Simulation summary

Compound & Symmetry & Theory & Result \\
\hline
BiCs$_3$SbBr$_9$ & P3m1, no. 156 & HSE06 & computed bandgap energy 2.98 eV \\
Ca$_5$Sr$_3$ & I4/mmm, no. 139 & BLYP & density of electronic states g(E) within roughly 0.4 eV on either side of the Fermi level 1.289 states/eV per atom \\